Simulation summary

Compound	Case	Theory	Distance from the Cl atom to its nearest neighbour, B (charge -1) [Å]	Displacement of the Cl atom from the lattice site (charge -1) [Å]	Distance from the Cl atom to its nearest neighbour, B (charge -2) [Å]	Displacement of the Cl atom from the lattice site (charge -2) [Å]
c-boron nitride	substitutional chlorine impurity at the nitrogen site (ClN)	HSE	1.78	0.01	1.77	0.01